DFT results

Task: estimate the PBEsol result for La6Ga2NO (space group Fm-3m, No. 225) (remark: doubtful).
Answer: density of electronic states g(E) within roughly 0.2 eV on either side of the Fermi level 0.532 states/eV per atom

Q: What does HISS give for TaPd6Sn (space group P4/mmm, No. 123)?
A: The density of electronic states g(E) within roughly 0.2 eV on either side of the Fermi level is 0.345 states/eV per atom.

Task: estimate the r²SCAN result for Cr3Si-type Mo3Sn.
Answer: density of electronic states g(E) within roughly 0.2 eV on either side of the Fermi level 0.566 states/eV per atom, Hill shear modulus 111.7 GPa, VRH Young's modulus 288.6 GPa, c11 422.6 GPa, c12 135.5 GPa and c44 94.40 GPa

Task: estimate the r²SCAN result for rock-salt GaTe ((001) biaxial strain, ε = +0.75%).
Answer: density of electronic states g(E) within roughly 0.2 eV on either side of the Fermi level 0.401 states/eV per atom, average v_F 11.21 10⁵ m/s, E_strained − E_unstrained 0.478 meV per atom and average of the two in-plane principal stresses (tension taken as positive) 0.637 GPa

Q: What does BEEF-vdW give for K3NaN4F2 (space group Cm, No. 8)?
A: The density of electronic states g(E) within roughly 0.2 eV on either side of the Fermi level is 0.469 states/eV per atom.

Q: What does PBEsol give for LaPtAl3 (space group I4mm, No. 107) (lattice fixed to that of SrPtAl3)?
A: The density of electronic states g(E) within roughly 0.2 eV on either side of the Fermi level is 0.530 states/eV per atom, the direction-averaged ω_p is 4.218 eV, the unscreened plasma energy in the basal plane is 4.416 eV, the c-axis Drude plasma frequency is 3.793 eV, the ⟨ρλ⟩ (orientational average) is 14.96 10⁻¹⁶ Ω m² and the resistivity–mean free path product in the basal plane is 14.03 10⁻¹⁶ Ω m².

Q: What does MS-PBEl give for PtPdSi (space group F-43m, No. 216)?
A: The density of electronic states g(E) within roughly 0.2 eV on either side of the Fermi level is 0.452 states/eV per atom and the average v_F is 6.339 10⁵ m/s.

Q: What does r2SCAN+SOC give for MgZr3N (space group Pmmm, No. 47) ((100) biaxial strain, ε = -2.4%)?
A: The density of electronic states g(E) within roughly 0.2 eV on either side of the Fermi level is 0.482 states/eV per atom, the E_strained − E_unstrained is 18.02 meV per atom and the average of the two in-plane principal stresses (tension taken as positive) is -6.544 GPa.

Task: estimate the WC result for Hf2WSb (space group P4/mmm).
Answer: density of electronic states g(E) within roughly 0.2 eV on either side of the Fermi level 0.714 states/eV per atom and average v_F 4.165 10⁵ m/s

Task: estimate the WC result for MnRuPtAl (space group F-43m).
Answer: density of electronic states g(E) within roughly 0.2 eV on either side of the Fermi level 0.592 states/eV per atom, average v_F 1.846 10⁵ m/s, spin polarization P close to the Fermi level 96.41 % and largest single-site spin moment (m_max) 3.313 μ_B

Task: estimate the HSEsol result for NbIr (space group P2_1/m, No. 11).
Answer: density of electronic states g(E) within roughly 0.2 eV on either side of the Fermi level 0.514 states/eV per atom and average v_F 6.065 10⁵ m/s

Q: What does HISS give for ordered Ta0.25Nb0.75Mo (space group Pmmm, No. 47) (ε = +1.6% along [010], all other strain components zero)?
A: The density of electronic states g(E) within roughly 0.2 eV on either side of the Fermi level is 0.572 states/eV per atom, the E_strained − E_unstrained is 3.921 meV per atom and the axial stress under uniaxial loading (tensile positive) is 4.591 GPa.

Q: What does PBEsol give for ordered Sn0.25Si0.75 (space group Cmcm, No. 63) ((100) biaxial strain, ε = -0.75%)?
A: The density of electronic states g(E) within roughly 0.2 eV on either side of the Fermi level is 0.199 states/eV per atom and the average of the two in-plane principal stresses (tension taken as positive) is -0.874 GPa.

Q: What does rMS-RPBEl give for Ti2MnRu (space group Fm-3m, No. 225)?
A: The density of electronic states g(E) within roughly 0.2 eV on either side of the Fermi level is 0.627 states/eV per atom, the average v_F is 4.526 10⁵ m/s, the spin polarization P close to the Fermi level is -51.08 % and the largest single-site spin moment (m_max) is 0.769 μ_B.

Task: estimate the r2SCAN-L result for Co2NiCdN (space group P4/mmm, No. 123).
Answer: density of electronic states g(E) within roughly 0.2 eV on either side of the Fermi level 0.712 states/eV per atom, spin polarization P close to the Fermi level -59.25 % and largest single-site spin moment (m_max) 1.255 μ_B

Q: What does HISS give for AgInSn2 (space group P4/mmm, No. 123) (shear strain of +2.25% between the [100] and [001] directions)?
A: The density of electronic states g(E) within roughly 0.2 eV on either side of the Fermi level is 0.329 states/eV per atom, the average v_F is 10.78 10⁵ m/s, the E_strained − E_unstrained is 0.355 meV per atom and the shear stress is 0.259 GPa.